{"formula": "La3RhAg", "sg": "Cmcm", "xc": "r²SCAN", "mean atoms-in-molecules (AIM) charge on La [e]": 1.08, "mean atoms-in-molecules (AIM) charge on Rh [e]": -1.85, "mean atoms-in-molecules (AIM) charge on Ag [e]": -1.38}
{"formula": "BaPt2Sn", "sg": "Pmmn", "xc": "r²SCAN", "mean atoms-in-molecules (AIM) charge on Ba [e]": 1.35, "mean atoms-in-molecules (AIM) charge on Pt [e]": -0.95, "mean atoms-in-molecules (AIM) charge on Sn [e]": 0.54}
{"formula": "PdAu2Zn", "sg": "I4/mmm", "xc": "r²SCAN", "mean atoms-in-molecules (AIM) charge on Pd [e]": -0.18, "mean atoms-in-molecules (AIM) charge on Au [e]": -0.24, "mean atoms-in-molecules (AIM) charge on Zn [e]": 0.66}
{"formula": "HfPdGa5", "sg": "P4/mmm", "xc": "r²SCAN", "mean atoms-in-molecules (AIM) charge on Hf [e]": 1.37, "mean atoms-in-molecules (AIM) charge on Pd [e]": -0.89, "mean atoms-in-molecules (AIM) charge on Ga [e]": -0.10}
{"formula": "Ca2Pt4Ge3P", "sg": "P-4m2", "xc": "r²SCAN", "mean atoms-in-molecules (AIM) charge on Ca [e]": 1.46, "mean atoms-in-molecules (AIM) charge on Pt [e]": -0.96, "mean atoms-in-molecules (AIM) charge on Ge [e]": 0.37, "mean atoms-in-molecules (AIM) charge on P [e]": -0.19}
{"formula": "Au4Ge2Bi3", "sg": "P-1", "xc": "r²SCAN", "mean atoms-in-molecules (AIM) charge on Au [e]": -0.60, "mean atoms-in-molecules (AIM) charge on Ge [e]": 0.35, "mean atoms-in-molecules (AIM) charge on Bi [e]": 0.57}
{"formula": "Pu2Br5", "sg": "P21/m", "xc": "r²SCAN+rVV10", "mean atoms-in-molecules (AIM) charge on Pu [e]": 1.72, "mean atoms-in-molecules (AIM) charge on Br [e]": -0.69}
{"formula": "KRaGdWO6", "sg": "F-43m", "xc": "r²SCAN", "mean atoms-in-molecules (AIM) charge on K [e]": 0.85, "mean atoms-in-molecules (AIM) charge on Ra [e]": 1.64, "mean atoms-in-molecules (AIM) charge on Gd [e]": 2.16, "mean atoms-in-molecules (AIM) charge on W [e]": 3.15, "mean atoms-in-molecules (AIM) charge on O [e]": -1.30}
{"formula": "teepleite (Na2[B(OH)4]Cl)", "xc": "r²SCAN", "mean atoms-in-molecules (AIM) charge on Na [e]": 0.89, "mean atoms-in-molecules (AIM) charge on H [e]": 0.57, "mean atoms-in-molecules (AIM) charge on B [e]": 2.43, "mean atoms-in-molecules (AIM) charge on O [e]": -1.42, "mean atoms-in-molecules (AIM) charge on Cl [e]": -0.80}
{"formula": "Pt7Ga2Sn", "sg": "I4/mmm", "xc": "r²SCAN", "mean atoms-in-molecules (AIM) charge on Pt [e]": -0.44, "mean atoms-in-molecules (AIM) charge on Ga [e]": 0.91, "mean atoms-in-molecules (AIM) charge on Sn [e]": 1.27}
{"formula": "Ca3Au", "sg": "Pnma", "xc": "r²SCAN", "mean atoms-in-molecules (AIM) charge on Ca [e]": 1.08, "mean atoms-in-molecules (AIM) charge on Au [e]": -3.24}
{"formula": "Zr3Ru4Zn", "sg": "P4/mmm", "xc": "r²SCAN", "mean atoms-in-molecules (AIM) charge on Zr [e]": 1.55, "mean atoms-in-molecules (AIM) charge on Ru [e]": -1.21, "mean atoms-in-molecules (AIM) charge on Zn [e]": 0.20}
{"formula": "La2Rh3AgSn4", "sg": "P-4m2", "xc": "r²SCAN", "mean atoms-in-molecules (AIM) charge on La [e]": 1.59, "mean atoms-in-molecules (AIM) charge on Rh [e]": -1.07, "mean atoms-in-molecules (AIM) charge on Ag [e]": -0.46, "mean atoms-in-molecules (AIM) charge on Sn [e]": 0.12}
{"formula": "ordered ZnIn0.5Ga1.5", "sg": "C2/m", "xc": "r²SCAN", "mean atoms-in-molecules (AIM) charge on Zn [e]": -0.16, "mean atoms-in-molecules (AIM) charge on In [e]": 0.29, "mean atoms-in-molecules (AIM) charge on Ga [e]": 0.01}
{"formula": "silver carbonate", "sg": "C2/c", "xc": "r²SCAN", "mean atoms-in-molecules (AIM) charge on Ag [e]": 0.69, "mean atoms-in-molecules (AIM) charge on C [e]": 2.36, "mean atoms-in-molecules (AIM) charge on O [e]": -1.25}
{"formula": "Ca3Pt2Au", "sg": "P4/mmm", "xc": "r²SCAN", "mean atoms-in-molecules (AIM) charge on Ca [e]": 1.38, "mean atoms-in-molecules (AIM) charge on Pt [e]": -1.47, "mean atoms-in-molecules (AIM) charge on Au [e]": -1.18}
{"formula": "BaSnGe3O9", "sg": "P-6c2", "xc": "r²SCAN", "mean atoms-in-molecules (AIM) charge on Ba [e]": 1.72, "mean atoms-in-molecules (AIM) charge on Sn [e]": 2.67, "mean atoms-in-molecules (AIM) charge on Ge [e]": 2.50, "mean atoms-in-molecules (AIM) charge on O [e]": -1.32}
{"formula": "Zr2TiBi", "sg": "P4/mmm", "xc": "r²SCAN", "mean atoms-in-molecules (AIM) charge on Zr [e]": 0.53, "mean atoms-in-molecules (AIM) charge on Ti [e]": 0.32, "mean atoms-in-molecules (AIM) charge on Bi [e]": -1.38}
{"formula": "AgMn2Te4", "sg": "Fd-3m", "xc": "r²SCAN+rVV10", "mean atoms-in-molecules (AIM) charge on Ag [e]": 0.10, "mean atoms-in-molecules (AIM) charge on Mn [e]": 0.93, "mean atoms-in-molecules (AIM) charge on Te [e]": -0.49}
{"formula": "V5Ru6As", "sg": "Immm", "xc": "r²SCAN", "mean atoms-in-molecules (AIM) charge on V [e]": 1.08, "mean atoms-in-molecules (AIM) charge on Ru [e]": -0.87, "mean atoms-in-molecules (AIM) charge on As [e]": -0.19}
{"formula": "Y4ZnAl", "sg": "P4/mmm", "xc": "r²SCAN", "mean atoms-in-molecules (AIM) charge on Y [e]": 0.94, "mean atoms-in-molecules (AIM) charge on Zn [e]": -1.69, "mean atoms-in-molecules (AIM) charge on Al [e]": -1.81}
{"formula": "Sc2HfIr3Ge3", "sg": "Amm2", "xc": "r²SCAN", "mean atoms-in-molecules (AIM) charge on Sc [e]": 1.61, "mean atoms-in-molecules (AIM) charge on Hf [e]": 1.73, "mean atoms-in-molecules (AIM) charge on Ir [e]": -1.20, "mean atoms-in-molecules (AIM) charge on Ge [e]": -0.45}
{"formula": "YPtAu", "sg": "Cmcm", "xc": "r²SCAN", "mean atoms-in-molecules (AIM) charge on Y [e]": 1.84, "mean atoms-in-molecules (AIM) charge on Pt [e]": -1.16, "mean atoms-in-molecules (AIM) charge on Au [e]": -0.68}
{"formula": "CdZnAsBr", "sg": "R3m", "xc": "r²SCAN+rVV10", "mean atoms-in-molecules (AIM) charge on Cd [e]": 0.70, "mean atoms-in-molecules (AIM) charge on Zn [e]": 0.56, "mean atoms-in-molecules (AIM) charge on As [e]": -0.70, "mean atoms-in-molecules (AIM) charge on Br [e]": -0.56}
{"formula": "SrAg2Zn", "sg": "Cmcm", "xc": "r²SCAN", "mean atoms-in-molecules (AIM) charge on Sr [e]": 1.41, "mean atoms-in-molecules (AIM) charge on Ag [e]": -0.65, "mean atoms-in-molecules (AIM) charge on Zn [e]": -0.11}
{"formula": "AuIn8Bi2", "sg": "C2/m", "xc": "r²SCAN", "mean atoms-in-molecules (AIM) charge on Au [e]": -1.03, "mean atoms-in-molecules (AIM) charge on In [e]": 0.21, "mean atoms-in-molecules (AIM) charge on Bi [e]": -0.31}
{"formula": "BaRhPtBi2", "sg": "P2_1/m", "xc": "r²SCAN+rVV10", "mean atoms-in-molecules (AIM) charge on Ba [e]": 1.30, "mean atoms-in-molecules (AIM) charge on Rh [e]": -0.62, "mean atoms-in-molecules (AIM) charge on Pt [e]": -1.07, "mean atoms-in-molecules (AIM) charge on Bi [e]": 0.20}
{"formula": "BaCuH3", "sg": "Cmc21", "xc": "r²SCAN", "mean atoms-in-molecules (AIM) charge on Ba [e]": 1.43, "mean atoms-in-molecules (AIM) charge on Cu [e]": 0.16, "mean atoms-in-molecules (AIM) charge on H [e]": -0.53}
{"formula": "plutonium(IV) selenite", "sg": "P2_1/c", "xc": "r²SCAN+U", "mean atoms-in-molecules (AIM) charge on Pu [e]": 2.65, "mean atoms-in-molecules (AIM) charge on Se [e]": 2.13, "mean atoms-in-molecules (AIM) charge on O [e]": -1.15}
{"formula": "Ca3AuZn", "sg": "C2/m", "xc": "r²SCAN", "mean atoms-in-molecules (AIM) charge on Ca [e]": 1.12, "mean atoms-in-molecules (AIM) charge on Au [e]": -1.98, "mean atoms-in-molecules (AIM) charge on Zn [e]": -1.39}
{"formula": "LaMnGe2", "sg": "Cmcm", "xc": "r²SCAN", "mean atoms-in-molecules (AIM) charge on La [e]": 1.48, "mean atoms-in-molecules (AIM) charge on Mn [e]": 0.45, "mean atoms-in-molecules (AIM) charge on Ge [e]": -0.97}
{"formula": "C6H9CdCl2N3S", "sg": "P-1", "xc": "r²SCAN+rVV10", "mean atoms-in-molecules (AIM) charge on Cd [e]": 1.16, "mean atoms-in-molecules (AIM) charge on C [e]": 0.29, "mean atoms-in-molecules (AIM) charge on N [e]": -1.00, "mean atoms-in-molecules (AIM) charge on H [e]": 0.16, "mean atoms-in-molecules (AIM) charge on S [e]": -0.01, "mean atoms-in-molecules (AIM) charge on Cl [e]": -0.67}